Compound	Space group	System	Functional	Remark	Result
Au3AgNb	Cm, No. 8	-	PET-OMat-S (machine-learned potential)	-	shear modulus (VRH average) 31.39 GPa; VRH Young's modulus 87.45 GPa; maximum phonon frequency at Γ (simulation cell) 163.9 1/cm; ΔE_mix vs. I4/m NbAu4 and I4/m NbAg4 -31.97 meV per atom; ν_VRH 0.393; polycrystalline longitudinal sound velocity 3.469 km/s
TlAsF4	C2, No. 5	-	SevenNet-l3i5 (machine-learned potential)	without LO-TO splitting	maximum zone-center phonon frequency (no LO-TO splitting) 571 1/cm
HfSeH2	I4mm, No. 107	-	DFT (PBEsol)	-	C33 153.7 GPa; C44 65.84 GPa; ν_VRH 0.218; polycrystalline longitudinal sound velocity 4.655 km/s; aggregate shear-wave velocity VS 2.796 km/s; elastic-constant Debye temperature TD 396.9 K
CoFeB2	Imm2, No. 44	cell parameters taken from FeRuB2	HISS	-	calculated band gap 0.0 eV
ZnPtBa2	Amm2, No. 38	cell parameters taken from Sr2PtZn	r2SCAN meta-GGA	-	e-ph coupling constant 0.600; electronic mean free path ℓ at 300 K 3.234 nm
Zn5CuNi2	I4/mmm, No. 139	-	DFT (PBEsol)	-	density of states within about 0.2 eV of the Fermi energy 0.399 states/eV per atom
Zn2CaBaSi2	P-3m1, No. 164	-	HSE06 hybrid DFT	-	bulk modulus B 51 GPa
KC2N2Br	C2/m, No. 12	-	RPA@r2SCAN	doubtful: it includes the strain energy of another functional's geometry	ΔEf 0.0 eV/atom
InVSbF6	P3, No. 143	-	DFT (PBEsol)	doubtful: two programs disagree under PBEsol	volume per atom 17 A^3/atom
Sn4Ge7Si	P3m1	-3% biaxial strain in the (0001) plane	MACE-MPA-0 (machine-learned potential)	-	volume per atom 26 A^3/atom
AuGaO3	Cmmm, No. 65	-	MACE-MPA-0 (machine-learned potential)	-	ΔEf -1.1 eV/atom
PdCaN	P4_2/mmc, No. 131	-	r2SCAN meta-GGA	-	volume per atom 17 A^3/atom